Within the learned potential PET-OMATPES, at its own relaxed structure and not DFT's, orthorhombic V3Sb4 (Ibam, #72) is found to have a mean atomic volume of the MLFF-optimized structure of 20.11 Å³ per atom, a ML-potential energy of formation for structures optimised with the same potential of -0.096 eV/atom and a MLIP energy above competing phases (MLIP-relaxed structures) of 87 meV per atom.
Within r²SCAN+U+rVV10, tetragonal Cu2GeO4 (I4_1/a, #88) is found to have a bulk elastic modulus of 118 GPa.
Within r²SCAN+rVV10, LaYNi2Te5 (P21/m) is found to have a net magnetic moment μ of 0.00 μB per atom.
trigonal NiAlTaO6 (P-31m, #162) was studied in r²SCAN+U, where its enthalpy of formation equals -2.39 eV/atom.